{"formula": "bromellite (BeO)", "case": "boron on the beryllium site (B_Be), net spin moment: 1 μB for charge 0, 0 μB for charge -1", "xc": "DFT-r2SCAN", "remark": "one charge is never the lowest (negative U)", "mass-weighted lattice relaxation ΔQ between the 0 and -1 charge states [amu^½ Å]": 1.56, "largest atomic displacement between the 0 and -1 charge states [angstrom]": 0.26}
{"formula": "amorphous In-Zn mixed oxide with a molar In-to-Zn ratio of 1:5", "case": "O atom (bonded to 2 In and 2 Zn at 2.02 to 2.23 Å), non-defective cell, melt-quench realization 4", "xc": "HSE06 on r²SCAN geometries", "remark": "such values missed their lab check; a learned potential made the glass", "¹⁷O quadrupolar coupling constant C_Q [MHz]": 2.47}
{"formula": "reaction of H3PO4 with Zr(OH)3–OZr(OH)3 (model compound for ZrO2) that cleaves the Zr–O linkage in aqueous solution", "case": "no added explicit water, 1 mol L⁻¹ etchant, pathway initiated by coordination of the incoming group at the metal", "xc": "r²SCAN-D4/SMD//B3LYP-D4", "remark": "this method missed its lab check; includes the metal's uptake of water; the metal may hold too few waters; forms with a further bridge, which can be much lower, were left out", "Gibbs energy of the fourth intermediate relative to the separated reactants, with the bond whole and a new group other than water on the metal, 25 °C [kJ/mol]": -74.3, "G_rel of the 5th TS (Zr-O bond scission, T = 25 °C, referenced to separated reactants) [kJ/mol]": -38.7, "product-complex free energy at 25 °C, referenced to the free reactants [kJ/mol]": -44.5}
{"formula": "a 5-atom Ti cluster on monolayer MoSe2", "case": "unreacted with the surface", "xc": "r²SCAN+rVV10", "remark": "this method missed its lab check; rests on an intact structure that is metastable against reacting with the surface", "total energy difference, heaped or upright configuration minus flat-lying configuration [eV]": -0.41}
{"formula": "α-cristobalite SiO2 (101) with silanol number αOH = 4.9 nm⁻² (single silanols)", "case": "Zn atom (in CH3O3Zn; bonded to 2 O, and to 2 O of the surface) of the adsorbed product of the step O-ZnMe* + O3 → O-Zn(OOOMe)* (earlier: ZnMe2 binds at O-H and loses Me as CH4), 0.61 nm⁻² coverage", "xc": "r²SCAN+rVV10", "remark": "the product may have lower forms", "minimum bond distance r_min(Zn–O) [angstrom]": 1.90, "length of the longest zinc–oxygen bond [angstrom]": 2.24, "min. Zn-O bond length (to surface) [angstrom]": 1.80, "d_max(Zn–O) to the surface [angstrom]": 2.18, "vertical offset Δz from the highest non-H atom of the pre-adsorption surface [angstrom]": 0.5}
{"formula": "AbC CbA-stacked HfSSe/HfS2 heterobilayer with HfSSe on top, ordered Se-Hf-S from the bottom", "case": "registry given bottom first, anions in caps, strained to a shared lattice constant a", "xc": "rev-vdW-DF2", "remark": "not checked against measurements", "electrostatic potential offset between vacuum plateaus (top minus bottom) [mV]": 45.9}
{"formula": "NH2/H-terminated GaN(10-10) (one NH2 per surface Ga, one H per surface N)", "case": "reaction NH2* + HCOOH → O2CH* + NH3 (surface group's replacement), 0.99 nm² supercell", "xc": "r²SCAN+rVV10", "remark": "the saddle covers only a later part of the step", "zero-point correction to the activation barrier (from the start of the path) [eV]": 0.00, "zero-point vibrational energy (ZPVE) correction to the transition state energy with respect to the isolated reactants [eV]": 0.05}
{"formula": "monoclinic HfO2(001) after fluorination, with 7.6 F atoms/nm² in bridge sites", "case": "N atom (bonded to H and 2 Si) of intact adsorbed SiMe3(NHSiMe3), 0.95 nm⁻² coverage", "xc": "HSE06 ΔSCF on r²SCAN+rVV10 geometries", "remark": "its lab check passed, but had no case like this; one of several forms of this termination; the surface is metastable, as it has a lower form", "N 1s binding energy (referenced to the vacuum level of the adsorbate-free surface, calibrated to one measured line) [eV]": 403.16}
{"formula": "amorphous In-Zn mixed oxide with a molar In-to-Zn ratio of 2:1", "case": "O atom (bonded to 3 In and 1 Zn; 2.97 Å from the defect) at interstitial H (charge -1; as a hydroxyl; nearest metals Zn at 2.5 Å, Zn at 2.6 Å, In at 2.7 Å, In at 2.8 Å and In at 2.9 Å)", "xc": "HSE06 on r²SCAN geometries", "remark": "such values missed their lab check; a learned potential made the glass; metals trap two of the electrons, and in HSE06 such forms are almost never as stable as charge +1; includes a lasting rearrangement of the glass; the sign means little, as η is near 1", "¹⁷O quadrupolar coupling constant C_Q [MHz]": 1.57}
{"formula": "Se2W", "case": "primary W recoil, 2H phase, Se coordination 6, 150 atoms, 0 K, r2SCAN+rVV10 a and c, Miller-Bravais recoil direction [-1 0.5 0.5 0.29], 24° from the nearest bond, impact parameter 1.0 Å relative to the Se atom 2.3 Å ahead, one trajectory, recoil energy 35.7 eV", "xc": "PBEsol on r²SCAN geometries", "remark": "not checked against measurements", "excess potential energy ΔE_pot over the pristine lattice at the trajectory's highest-energy snapshot [eV]": 25.44}
{"formula": "amorphous multicomponent oxide with In, Ga and Zn cations in a mole ratio of 1:4:1", "case": "Zn atom (bonded to 4 O; 3.50 Å from the defect) at an O vacancy holding one H (charge -1; as H on metal; the missing O was bonded to 1 In and 2 Ga; nearest metals In at 1.8 Å, Ga at 1.8 Å, Ga at 2.4 Å, Ga at 3.2 Å and Ga at 3.3 Å)", "xc": "HSE06 on r²SCAN geometries", "remark": "such values missed their lab check; a learned potential made the glass; metals trap two of the electrons, and in HSE06 such forms are almost never as stable as charge +1", "⁶⁷Zn NMR quadrupolar coupling parameter C_Q [MHz]": 22.7}
{"formula": "rutile (O2Ti)", "case": "manganese on the titanium site (Mn_Ti), charge 0, spin 3/2, about D2h symmetry, nucleus: Ti with 6 O at 1.92 to 2.00 Å, 3.56 Å from the atom with the most spin, mean of 4 alike", "xc": "r²SCAN on HSE06 geometries", "Voronoi spin population of the atom [electrons]": 0.007}
{"formula": "amorphous multicomponent oxide with In, Ga and Zn cations in a mole ratio of 5:1:6", "case": "In atom (neighbours O at 2.02, 2.05, 2.06, 2.22 and 2.30 Å; nearest metal Zn at 2.84 Å; 3.43 Å from the defect) at an O vacancy (charge +2; the missing O was bonded to 2 In and 2 Zn; nearest metals In at 2.2 Å, Zn at 2.5 Å, Zn at 2.5 Å, Zn at 2.9 Å and Zn at 3.2 Å)", "xc": "DFT-r2SCAN", "remark": "not checked against measurements; a learned potential made the glass; includes a lasting rearrangement of the glass; without the cell's charged background, about 0.2 eV higher per unit of positive charge; with the core hole its sign may differ", "initial-state In 1s core-level shift (CLS) from the mean In binding energy in the defect-free film [eV]": 0.23, "initial-state contribution to the In 1s binding energy shift, referenced to the same atom with no defect present [eV]": 0.54}
{"formula": "the gas-phase protolysis SiF4 + PH3 → PH2SiF3 + HF", "xc": "transition-state theory with Eckart tunneling on CCSD(T)//ωB97X-D3(BJ)", "remark": "the same calculation in ωB97M-V missed its lab check on rates", "base-10 logarithm of the limiting high-pressure rate constant k∞ in cm³ molecule⁻¹ s⁻¹ at 100 °C": -48.5, "base-10 logarithm of the limiting high-pressure rate constant k∞ in cm³ molecule⁻¹ s⁻¹ at 200 °C": -41.0, "base-10 logarithm of the limiting high-pressure rate constant k∞ in cm³ molecule⁻¹ s⁻¹ at 300 °C": -36.1, "base-10 logarithm of the limiting high-pressure rate constant k∞ in cm³ molecule⁻¹ s⁻¹ at 400 °C": -32.5}
{"formula": "the reaction ScCp2Cl* → Sc(cyclo[CCHCHCHCH])CpCl* + H* on Al/Sc-terminated Al3Sc(111) precovered with 10.3 H per nm²", "case": "2.03 nm² cell", "xc": "rev-vdW-DF2", "carbon-hydrogen distance in the activated complex (bond being broken) [angstrom]": 1.45, "rigid-slab imaginary frequency at the first-order saddle point, given as a positive number [cm^-1]": 1196, "net Bader charge on the adsorbate in the activated complex [e]": -0.94, "zero-point energy correction to the forward activation energy [eV]": -0.19}
{"formula": "Ge", "case": "substitutional molybdenum (Mo_Ge), at the measured lattice, charge 0, spin 1, about Td symmetry, nucleus: Mo with 4 Ge at 2.48 to 2.49 Å, part of the defect and with the most spin", "xc": "DFT-HSE06", "remark": "not checked against measurements", "CQ(⁹⁵Mo) [MHz]": 0.00}